N solutes at the coherent Σ3 (112) twin, tilt axis [1-10], in bcc W, interstitial segregant, 8.13 atoms/nm² of boundary
functional: LAK + Landauer transport
remark: the same calculation in r2SCAN missed its lab check on pure metals' clean boundaries; may not be converged
excess specific resistance relative to the clean boundary: 0.28 fΩ m²
areal resistance: 1.38 fΩ m²
average electron reflection coefficient: 50.3 %
Landauer conductance per unit area: 0.3635 ×10¹⁵ S/m²

N at the Σ = 9 (114)[1-10] symmetric tilt grain boundary in fcc Ir, interstitial segregant, 0.8 atoms/nm² of boundary
functional: PBEsol + Landauer transport
remark: the same calculation in r2SCAN missed its lab check on pure metals' clean boundaries; a lower structure may exist; may not be converged
excess specific resistance relative to the clean boundary: 0.003 fΩ m²
areal resistance: 0.546 fΩ m²
average electron reflection coefficient: 52.9 %
Landauer conductance per unit area: 0.9699 ×10¹⁵ S/m²